Computed values

r2SCAN run on AlTa2C in P6_3/mmc, No. 194, V_C–F complex, F at C vacancy, 3 Ta and 3 Al neighbours, vacancy formation included, F2 gas and elemental C references (remark: not checked against measurements; a site further from the vacancy may bind it more) finished: solution energy without ZPE correction = 0.69 eV, ZPE-corrected solution energy = 0.73 eV
ωB97M-V/SMD//B3LYP-D4 with 12 explicit outer waters run on the aqueous equilibrium [Y(H2PO4)(H2O)7]²⁺ + H2PO4⁻ ⇌ [Y(H2PO4)2(H2O)6]⁺ + H2O, ligand, in any protonation state: phosphate (remark: this method missed its lab check; the method's mean absolute error on like measurements is 2.5 log units) finished: log10 K_assoc at T = 25 °C = 2.2, standard Gibbs free energy of reaction at 25 °C = -12.6 kJ mol⁻¹
r2SCAN on HSE06 geometries run on alpha-aluminum oxide, complex formed by yttrium substituting for aluminum and the oxygen self-interstitial (Y_{Al}–O_{i}), charge +1, spin 1/2, about C1 symmetry, nucleus: Y with 10 O at 2.02 to 3.05 Å, part of the defect, 2.45 Å from the atom with the most spin finished: spin density integrated over the atom's Voronoi cell = -0.005 electrons
HSE06 run on c-boron nitride, complex formed by oxygen substituting for nitrogen and a nitrogen vacancy (O_{N}–V_{N}), charge +1, spin 1/2, about Cs symmetry, nucleus: B with 4 N at 1.54 to 1.57 Å, 2.3 Å from the atom with the most spin, mean of 2 alike (remark: this charge is never the stable one) finished: ¹¹B nuclear quadrupole coupling eQV_zz/h = 0.21 MHz, asymmetry of the EFG tensor = 0.73, spin density integrated over the atom's Voronoi cell = 0.011 electrons, integrated s spin density inside the atomic PAW sphere = 0.003 electrons, p-projected spin magnetization within the atom's PAW sphere = 0.002 electrons
r2SCAN run on MoSi2 (molybdenum disilicide) in I4/mmm, No. 139, V_Si–Cl complex, Cl with 5 Mo and 9 Si neighbors (remark: rough, from a coarse k-mesh) finished: relaxation volume ΔV_rel = 4.8 Å3
PBEsol run on uncovered (110) face of molybdenum, band of the antisymmetric deformation of CH3 bonded to In and Mo (the higher in wavenumber of 2 such; one mode per cell) at the reacting site after the step InMe3 → InMe2* + Me*, cell area 1.1 nm² (remark: not checked against measurements; the product may have lower forms) finished: IR band intensity per simulation cell (electric field along the surface normal) = 5.4 km/mol
r2SCAN-D4/SMD//B3LYP-D4 with no outer waters and a literature proton hydration energy run on acid dissociation [Ce(C2O4)(H2O)6]²⁺ ⇌ [Ce(C2O4)(OH)(H2O)5]⁺ + H⁺ in water, ligand, in any protonation state: oxalate (remark: the same calculation in ωB97M-V/SMD missed its lab check; the method's mean absolute error on like measurements is 4.0 log units) finished: negative base-10 logarithm of the acid dissociation constant at 25 °C = -1.8
optB88-vdW//rev-vdW-DF2 run on the reaction AlH(iPr-amd)* → AlH* + iPr-amd* on Al/Cu-terminated θ-CuAl2(101), iPr-amd: N,N'-diisopropylacetamidinate (remark: this method puts whole depositions too far uphill) finished: reaction energy at infinite separation of the adsorbed species = 0.48 eV
HSE06-D3(BJ)//r2SCAN+rVV10 run on β-phase Si3N4(0001) with 6.0 Si-H and 6.0 NH per square nanometre, etch step (*N)2(*NH)SiH + H2O(g) → (*N)2SiH(OH)···*NH2 (H2O adding across the Si-N back bond (to *NH)), 1.50 nm² surface cell (remark: not checked against measurements) finished: adsorption energy E_ads before reaction (negative = exothermic) = -0.38 eV, product energy minus the sum of the isolated reactant energies = 0.57 eV
LAK on r2SCAN geometries run on amorphous InGaO_x (In/Ga = 1/2), Ga atom (bonded to 4 O; 2.64 Å from the defect) at interstitial H (charge -1; as a hydroxyl; nearest metals Ga at 2.5 Å, Ga at 2.5 Å, Ga at 2.5 Å, Ga at 2.6 Å and In at 2.8 Å) (remark: such values missed their lab check; a learned potential made the glass; metals trap two of the electrons, and in HSE06 such forms are almost never as stable as charge +1; includes a lasting rearrangement of the glass) finished: gallium-71 quadrupolar coupling C_Q = 19.7 MHz
r2SCAN+rVV10 run on wurtzite GaN with 16.7% Mg and 16.7% Hf on the cation sublattice, (0001) thin film, -2% epitaxial strain, one Ga32Mg8Hf8N48 SQS supercell, lowest unconstrained path found for ferroelectric switching of 48 f.u. (remark: not checked against measurements) finished: ferroelectric switching barrier = 87.4 meV per formula unit
HSE06 + transition-state theory with r2SCAN prefactors run on amorphous indium tin zinc oxide (In:Sn:Zn = 1:1:1 in atomic ratio) with interstitial hydrogen (remark: a learned potential made the glass; the activation energy is too high, to judge by measurements on In-Ga-Zn oxides) finished: standard deviation over samples of the activation energy of the defect's diffusivity at charge +1, 100 to 400 °C = 0.16 eV